First-principles data

According to PBEsol on HSE06 geometries, the complex formed by an aluminum vacancy and a zirconium atom occupying an aluminum lattice site in w-AlN (charge -1, spin 1/2, about C1 symmetry, nucleus: Al with 4 N at 1.86 to 1.89 Å, 1.89 Å from the atom with the most spin) (remark: the isotropic part lacks core polarization) has an a$_{iso}$(²⁷Al) of -18.9 MHz and a b(²⁷Al) = (A$_∥$ − A$_{iso}$)/2 of 0.88 MHz.